orthorhombic Ga3SiCN3 (Pmn2_1), temperature: 300 by Boltzmann equation in PET-MAD, on a structure that the potential relaxed and DFT didn't → mean LTC at 300 K (phonon Boltzmann equation, machine-learned force field) 112.12 W m⁻¹ K⁻¹, BTE-calculated κ_latt in the direction of easiest heat flow at 300 K (ML interatomic potential) 139.05 W m⁻¹ K⁻¹, lattice thermal conductivity along the least conductive direction at 300 K (BTE, machine-learned potential) 90.25 W m⁻¹ K⁻¹, ratio of κ_L along the most conductive direction to that along the least conductive at 300 K (Boltzmann transport, ML interatomic potential) 1.54, mean lattice contribution to the thermal conductivity at 300 K with all elements monoisotopic (Boltzmann equation, machine-learnt potential) 122.45 W m⁻¹ K⁻¹, MLIP-BTE average phonon linewidth normalized by frequency at 300 K 0.24 %
orthorhombic Mg2InSbN4 (Pmn2_1) by hybrid DFT (HSE06) → κ_ph at 300 K along the most thermally conductive direction, from the BTE at the HSE06 level 62.55 W m⁻¹ K⁻¹
(102) tetragonal BaAgGa6 surface (P4/mmm) by DFT (r2SCAN) → WF 3.97 eV
tetragonal La5As4S (I4/m) by DFT-PBEsol → intrinsic resistivity at 300 K 27.9 μΩ·cm
monoclinic Pd8Au2Ge (C2/m) by DFT (r2SCAN) → average volume per atom 15.4 Å^3/atom
tetragonal PtSnO4 (I4_1md), temperature: 300, mass of: Sn, mass: 195.1 by Boltzmann equation in r²SCAN, with Sn's mass set to 195.1 → relative coherence contribution to the lattice thermal conductivity at 300 K (BTE, r2SCAN, one element's mass changed) 2.06 %, r2SCAN BTE 4ph share of heat-carrying phonon scattering at T = 300 K with mass substitution on one element 15.5 %, mean free path Λ_50 at which the normalized cumulative κ_lat reaches 0.5 (r²SCAN BTE, one element's mass modified, T = 300 K) 56.5 nm, r2SCAN phonon thermal conductivity in the a direction at 300 K from Boltzmann transport theory with one element's mass artificially altered 15.78 W m⁻¹ K⁻¹, κ_l,b (300 K, BTE, r2SCAN, mass substitution on one element) 15.78 W m⁻¹ K⁻¹, lattice thermal conductivity along the c axis at 300 K (BTE, r2SCAN, one element's mass modified) 22.41 W m⁻¹ K⁻¹
monoclinic ZnBe2Se3 (Cc) by r²SCAN+rVV10 → computed minimum direct energy gap 3.32 eV
tetragonal CuZn2InSe4 (I-42m) by an independent-particle absorption spectrum (r²SCAN+rVV10, shifted to HSE06's gap) → computed optical absorption edge minus bandgap 0.04 eV, optical birefringence at 589 nm 0.036, index of refraction at 589 nm 2.91
tetragonal Sr2ZnN2 (I4/mmm) by G0W0 from r²SCAN (with r²SCAN's spin-orbit coupling added) → computed lowest direct G₀W₀ quasiparticle gap including SOC 1.95 eV, computed minimum direct gap minus fundamental gap from G0W0 with spin-orbit coupling 0.00 eV
Ba2Nb2O7 (P-1) by hybrid DFT (HSE06) → computed band gap 6.03 eV
(210) orthorhombic perovskite TmRhO3 surface by r²SCAN+rVV10 → surface formation energy 2.44 J/m2
tetragonal MnCoAl2 (I4/mmm), double counting: fixed, bands: r2scan, kelvin: 600 by r²SCAN+DMFT at 600 K with a fixed double counting → sensitivity of the electrical resistivity to a factor-of-ten decrease in the assumed scattering rate 26 %, paramagnetic PF (DMFT, 600 K) 0.7 μW/(cm K²), electronic contribution to the thermal conductivity of the paramagnetic phase at 600 K (DMFT) 14.4 W m⁻¹ K⁻¹
tetragonal AgAlTe2 (I-42d) by HSE06+D3 → ΔE_f -0.39 eV/atom
ThNiSn (F-43m) by perturbation theory (r²SCAN) → ion-clamped dielectric constant passed to AMSET 25.6
(100) cubic Zr3Cd2O surface (P4_132) by r²SCAN+rVV10 → surface formation energy 1.83 J/m2
Ba3GeO4 (Pnma) by r²SCAN with the gap of HSE06, with independent particles → largest principal static electronic refractive index n(0) 2.03, effective single-oscillator energy 6.9 eV
KSmS2 (R-3m) by Boltzmann equation in r²SCAN → relative coherence contribution to the lattice thermal conductivity at 300 K (BTE, r2SCAN) 1.90 %, lattice thermal conductivity anisotropy ratio κ_max/κ_min at 300 K (BTE, r2SCAN) 2.18, r2SCAN BTE phonon thermal conductivity κ_ph in the direction of poorest heat conduction at 300 K 2.28 W m⁻¹ K⁻¹, mean relative phonon linewidth at 300 K (BTE, r2SCAN) 1.74 %, average lattice thermal conductivity at 300 K from the Boltzmann transport equation with r2SCAN 4.07 W m⁻¹ K⁻¹, r²SCAN κ_l,avg at T = 300 K and grain size d = 20 nm 1.9 W m⁻¹ K⁻¹
orthorhombic SrMg5Al2 (Immm) by DFT (r2SCAN) → degree of current spin polarization (negative when minority-spin dominated) 0.00 %, minimum plasma energy ħω_p over all directions 4.49 eV, highest Drude plasma frequency along any direction 4.57 eV, ρλ 18.3 10⁻¹⁶ Ω m², ρ_0λ along the optimal transport axis 18.1 10⁻¹⁶ Ω m², ρλ along the worst axis 18.7 10⁻¹⁶ Ω m²
MgInF5 (C2/c) by Boltzmann equation in r²SCAN → relative coherence contribution to the lattice thermal conductivity at 300 K (BTE, r2SCAN) 19.30 %, lattice thermal conductivity anisotropy ratio κ_max/κ_min at 300 K (BTE, r2SCAN) 1.85, r2SCAN BTE phonon thermal conductivity κ_ph in the direction of poorest heat conduction at 300 K 2.36 W m⁻¹ K⁻¹, mean relative phonon linewidth at 300 K (BTE, r2SCAN) 4.48 %, isotropic average of the lattice thermal conductivity at 300 K at the r2SCAN level 3.12 W m⁻¹ K⁻¹
monoclinic MgRuO4 (P2_1/c) by DFT (r2SCAN) → total magnetic moment per atom 0.00 μB/atom
orthorhombic YRhGe2 (Immm) by DFT (r2SCAN) → volumetric mass density 7.44 g/cm^3, formation energy with respect to competing phases -13 meV atom⁻¹, atomization energy per atom 5.23 eV/atom, density of states at the Fermi energy 0.25 per eV per atom
HfNb2C3 (P-3m1) by the Boltzmann equation for a metal (on r²SCAN's electron-phonon coupling, with PBEsol's spin-orbit correction) → electron mean free path λ at 300 K (r2SCAN, with any SOC correction) 4.4 nm, resistivity due to electron-phonon scattering at 300 K 29.86 μΩ·cm, r2SCAN resistivity of a square wire of width 8 nm at 300 K, including any spin-orbit correction 43.0 μΩ·cm, electron Drude lifetime τ_D at T = 300 K from r2SCAN, with spin–orbit correction if any 5.8 fs, resistivity anisotropy ρ_max/ρ_min (r2SCAN, with any spin-orbit correction) 1.12, r2SCAN electron-phonon resistivity at 300 K in the lowest-resistivity direction, including any SOC correction 28.76 μΩ·cm
(20-25) rhombohedral ErNi3Al9 surface (R32), nonmagnetic calculation by DFT (r2SCAN) → surface formation energy 1.86 J/m2
tetragonal Mg14CdZnO16 (P4/mmm) by Boltzmann equation in r²SCAN → lattice thermal conductivity anisotropy ratio κ_max/κ_min at 300 K (BTE, r2SCAN) 1.03, r2SCAN BTE phonon thermal conductivity κ_ph in the direction of poorest heat conduction at 300 K 15.58 W m⁻¹ K⁻¹, mean relative phonon linewidth at 300 K (BTE, r2SCAN) 1.28 %, average lattice thermal conductivity at 300 K from the Boltzmann transport equation with r2SCAN 15.71 W m⁻¹ K⁻¹, r²SCAN κ_l,avg at T = 300 K and grain size d = 20 nm 5.14 W m⁻¹ K⁻¹